NdScSb (I4/mmm)
functional: PBEsol+SOC
calculated energy gap: 0.00 eV

Sr2Zn3Al (P-6m2), (11-20)-plane biaxial strain: -1%
functional: WC
near-Fermi-level density of states (DOS, window half-width ≈ 0.2 eV): 0.646 states/eV per atom

LaCoSn (P4/nmm)
functional: DFT-r2SCAN
remark: doubtful
Hill shear modulus: 33.90 GPa
VRH Young's modulus: 85.33 GPa
stiffness matrix element C11: 126.1 GPa
stiffness matrix element C12: 32.68 GPa
stiffness matrix element C13: 27.60 GPa
stiffness matrix element C33: 105.0 GPa

Hg4CdSe4Te (Imm2)
functional: PET-OMat-S+D3(BJ) (machine-learned potential)
Hill shear modulus: 13.09 GPa
VRH Young's modulus: 35.85 GPa
VRH Poisson's ratio: 0.369
longitudinal sound speed in the polycrystalline material: 2.923 km/s
S-wave velocity of the polycrystalline material: 1.330 km/s
Debye characteristic temperature from elastic data: 142.9 K

TaVAl6 (Amm2)
functional: DFT-PBEsol
atomic volume: 15.1 Å3/atom

In2Ga3P4As (R3m)
functional: PET-OMAD-S (machine-learned potential)
lowest zone-center optical phonon frequency (negative if imaginary): 37.18 cm⁻¹

UPt2P2 (P4/nmm)
functional: DFT (LDA)
near-Fermi-level density of states (DOS, window half-width ≈ 0.2 eV): 2.077 states/eV per atom
spin polarization near the Fermi level: 79.96 %
largest local magnetic moment (spin contribution): 2.083 Bohr magnetons

Zn2Al3 (P-3m1)
functional: DFT-PBEsol
atomic volume: 17.3 Å3/atom